First-principles data

The (10-10) surface of Nb2CoAl3 (space group P63/mmc) (13.3 Å film) was studied in r2SCAN meta-GGA, where its mean NN distance equals 2.561 Å, its vertical distance between the film's topmost and bottommost nuclei equals 11.94 Å and its minimum interatomic distance equals 2.412 Å.
Within r2SCAN meta-GGA, a La4RuIr(100) slab (space group Cmmm) (film thickness 4.7 Å) is found to have a mean NN distance of 2.769 Å, a vertical distance between the film's topmost and bottommost nuclei of 3.538 Å and a minimum interatomic distance of 2.750 Å.
The (100) surface of La2Pd2Te (space group P4/mbm) (3.9 Å film) was studied in DFT (PBEsol), where its mean NN distance equals 2.952 Å, its vertical distance between the film's topmost and bottommost nuclei equals 2.582 Å and its minimum interatomic distance equals 2.903 Å.
Sr2MoWO6 (space group C2/m) was studied in DFT (PBEsol) (remark: doubtful), where its mean NN distance equals 2.118 Å.
A (100)-oriented slab of YNi2Zn4 (film thickness ~10 Å, plane indexed on the ordered lattice, Ag replacing the outermost Zn atoms) was studied in DFT (PBEsol), where its mean NN distance equals 2.527 Å, its thickness between the outermost atoms equals 9.060 Å and its minimum distance d_min from a substitution site to any atom in the rest of the slab equals 2.589 Å.
a Zr3FeAl3Si2(10-10) slab (space group P-62m) (film thickness 11.4 Å) was studied in r2SCAN meta-GGA, where its mean NN distance equals 2.545 Å, its vertical distance between the film's topmost and bottommost nuclei equals 9.937 Å and its minimum interatomic distance equals 2.475 Å.
Within DFT (PBEsol), a (110)-oriented slab of La3RhAu (film thickness ~12 Å, plane indexed on the ordered lattice, Ce replacing the outermost La atoms) is found to have a mean NN distance of 2.761 Å, a thickness between the outermost atoms of 9.884 Å and a minimum distance d_min from a substitution site to any atom in the rest of the slab of 2.451 Å.
Within r2SCAN meta-GGA, the (10-10) surface of Sc6PtSe2 (space group P-62m) (6.5 Å film) is found to have a mean NN distance of 2.719 Å, a vertical distance between the film's topmost and bottommost nuclei of 4.796 Å and a minimum interatomic distance of 2.642 Å.
Within HSE06 hybrid DFT, the (010) surface of NaLi2AsO4 (space group Pmn21) (10.4 Å film) is found to have a mean NN distance of 1.809 Å, a vertical distance between the film's topmost and bottommost nuclei of 8.442 Å and a minimum interatomic distance of 1.674 Å.
Within HSE06 hybrid DFT, the (010) surface of Ca2ScBiO6 (space group P21/c) (5.8 Å film) is found to have a mean NN distance of 2.047 Å, a vertical distance between the film's topmost and bottommost nuclei of 5.215 Å and a minimum interatomic distance of 1.903 Å.
Within r²SCAN+D3(BJ), a two-dimensional (2D) nanosheet of Hg4TeSO8 (space group P2) (2 layers thick) is found to have a mean NN distance of 1.806 Å, a thickness between the outermost atoms of 10.36 Å and a mean interlayer distance of 4.649 Å.
Within HSE06 hybrid DFT, a MgCd2Te3(010) slab (space group Cc) (film thickness 6.9 Å) is found to have a mean NN distance of 2.763 Å, a vertical distance between the film's topmost and bottommost nuclei of 4.975 Å and a minimum interatomic distance of 2.738 Å.
Within HSE06 hybrid DFT, the (110) surface of Cs2HfCl4Br2 (space group C2/m) (12.7 Å film) is found to have a mean NN distance of 2.746 Å, a vertical distance between the film's topmost and bottommost nuclei of 10.48 Å and a minimum interatomic distance of 2.431 Å.
an Au3Ag(11-20) slab (space group P-6m2) (film thickness 5.7 Å) was studied in r2SCAN meta-GGA, where its mean NN distance equals 2.710 Å, its vertical distance between the film's topmost and bottommost nuclei equals 4.207 Å and its minimum interatomic distance equals 2.683 Å.
Within r2SCAN meta-GGA, the (110) surface of Ba3Zn4Ge2 (space group C2/m) (4.1 Å film) is found to have a mean NN distance of 2.750 Å, a vertical distance between the film's topmost and bottommost nuclei of 4.006 Å and a minimum interatomic distance of 2.463 Å.
a Pd2AgCu3(101) slab (space group P4/mmm) (film thickness 5.7 Å) was studied in r2SCAN meta-GGA, where its mean NN distance equals 2.560 Å, its vertical distance between the film's topmost and bottommost nuclei equals 4.341 Å and its minimum interatomic distance equals 2.488 Å.
a Co4Pt5Zn(110) slab (space group P4/mmm) (film thickness 3.8 Å) was studied in r2SCAN meta-GGA, where its mean NN distance equals 2.559 Å, its vertical distance between the film's topmost and bottommost nuclei equals 2.393 Å and its minimum interatomic distance equals 2.528 Å.
Within r2SCAN meta-GGA, a PtAg3(010) slab (space group C2/m) (film thickness 4.2 Å) is found to have a mean NN distance of 2.752 Å, a vertical distance between the film's topmost and bottommost nuclei of 2.818 Å and a minimum interatomic distance of 2.528 Å.
an Ir8Ni(100) slab (space group I4/mmm) (film thickness 8.1 Å) was studied in r2SCAN meta-GGA, where its mean NN distance equals 2.581 Å, its vertical distance between the film's topmost and bottommost nuclei equals 6.582 Å and its minimum interatomic distance equals 2.553 Å.
Within HSE06 hybrid DFT, an YScN2(001) slab (space group I4_1/amd) (film thickness 11.6 Å) is found to have a mean NN distance of 2.240 Å, a vertical distance between the film's topmost and bottommost nuclei of 9.434 Å and a minimum interatomic distance of 2.093 Å.
The (10-10) surface of Y3AsS2 (space group P-3m1) (6.8 Å film) was studied in r2SCAN meta-GGA, where its mean NN distance equals 2.674 Å, its vertical distance between the film's topmost and bottommost nuclei equals 5.584 Å and its minimum interatomic distance equals 2.615 Å.
Within r2SCAN meta-GGA, the (100) surface of Nb8Ir (space group I4/mmm) (19.4 Å film) is found to have a mean NN distance of 2.773 Å, a vertical distance between the film's topmost and bottommost nuclei of 17.72 Å and a minimum interatomic distance of 2.673 Å.
Within HSE06 hybrid DFT, a BNbO4(110) slab (space group F-43m) (film thickness 5.4 Å) is found to have a mean NN distance of 1.512 Å, a vertical distance between the film's topmost and bottommost nuclei of 4.633 Å and a minimum interatomic distance of 1.271 Å.
Within r2SCAN meta-GGA, an IrBiP(001) slab (space group P2_1/c) (film thickness 11.7 Å) is found to have a mean NN distance of 2.419 Å, a vertical distance between the film's topmost and bottommost nuclei of 10.48 Å and a minimum interatomic distance of 2.226 Å.
a Sr2CaGa2Ge2(010) slab (space group Immm) (film thickness 4.6 Å) was studied in r2SCAN meta-GGA, where its mean NN distance equals 2.726 Å, its vertical distance between the film's topmost and bottommost nuclei equals 3.145 Å and its minimum interatomic distance equals 2.475 Å.
Within r2SCAN meta-GGA, an IrRhZnSi(110) slab (space group F-43m) (film thickness 10.4 Å) is found to have a mean NN distance of 2.493 Å, a vertical distance between the film's topmost and bottommost nuclei of 9.245 Å and a minimum interatomic distance of 2.401 Å.
a CeRh2Ge2(100) slab (space group I4/mmm) (film thickness 6.2 Å) was studied in DFT (PBEsol), where its mean NN distance equals 2.541 Å, its vertical distance between the film's topmost and bottommost nuclei equals 4.344 Å and its minimum interatomic distance equals 2.366 Å.
Within r2SCAN meta-GGA, a CaZnAs(110) slab (space group C2/m) (film thickness 11.6 Å) is found to have a mean NN distance of 2.614 Å, a vertical distance between the film's topmost and bottommost nuclei of 10.34 Å and a minimum interatomic distance of 2.417 Å.
Within HSE06 hybrid DFT, an In2Al2P3As(11-20) slab (space group P3m1) (film thickness 8.1 Å) is found to have a mean NN distance of 2.415 Å, a vertical distance between the film's topmost and bottommost nuclei of 6.749 Å and a minimum interatomic distance of 2.310 Å.
a Ru2Ni3Cu2(11-20) slab (space group R-3m) (film thickness 3.9 Å) was studied in r2SCAN meta-GGA, where its mean NN distance equals 2.379 Å, its vertical distance between the film's topmost and bottommost nuclei equals 2.451 Å and its minimum interatomic distance equals 2.227 Å.
Within r2SCAN meta-GGA, a Sc4Rh2CuZn(10-10) slab (space group R-3m) (film thickness 5.3 Å) is found to have a mean NN distance of 2.619 Å, a vertical distance between the film's topmost and bottommost nuclei of 4.036 Å and a minimum interatomic distance of 2.528 Å.
The (010) surface of La3Ni2Ge2 (space group Immm) (8.6 Å film) was studied in r2SCAN meta-GGA, where its mean NN distance equals 2.629 Å, its vertical distance between the film's topmost and bottommost nuclei equals 6.969 Å and its minimum interatomic distance equals 2.355 Å.